DFT results

| Compound | Symmetry | System | Functional | Result |
|---|---|---|---|---|
| Sn₂AuCo | P3̄m1, no. 164 | Cu on the Au site (CuAu), doped with 11.1% copper | DFT (PBEsol) | density of states within about 0.4 eV of the Fermi energy 0.601 states/eV per atom |
| Co₂FeScSb₂ | Pmn2₁, no. 31 | Ru on the Fe site (RuFe), 1 of 4 replaced | r2SCAN meta-GGA | density of states within about 0.4 eV of the Fermi energy 0.413 states/eV per atom; spin polarization near the Fermi level 43.65 %; total spin moment per cell 12 μB; maximum atom-resolved spin moment 3.187 μB |
| ordered W₁.₅Mo₁.₅Pt | P4mm, no. 99 | - | optB88-vdW | density of states within about 0.4 eV of the Fermi energy 0.831 states/eV per atom |
| CsCl-type InLa | Pm3̄m, no. 221 | neutral La antisite on the In site (LaIn), cell size N_atoms = 32 | vdW-DF-cx | density of states within about 0.4 eV of the Fermi energy 0.856 states/eV per atom |
| Ga₆PtSr | P4/mmm, no. 123 | neutral Pt antisite on the Ga site (PtGa) (5-fold site), cell size N_atoms = 32 | HSE06 hybrid DFT | density of states within about 0.4 eV of the Fermi energy 0.283 states/eV per atom |
| Pd₂Ca₄N | I4/mmm, no. 139 | H on the N site (HN), 1 of 5 replaced | r2SCAN meta-GGA | density of states within about 0.4 eV of the Fermi energy 0.434 states/eV per atom |
| ScY₂MgC | P4/mmm, no. 123 | neutral C monovacancy (VC), cell size N_atoms = 30 | r2SCAN meta-GGA | density of states within about 0.4 eV of the Fermi energy 0.803 states/eV per atom |
| Zn₄Sc₂YMg | R3̄m, no. 166 | La on the Y site (LaY), doped with 25% lanthanum | SCAN+rVV10 | density of states within about 0.4 eV of the Fermi energy 0.589 states/eV per atom |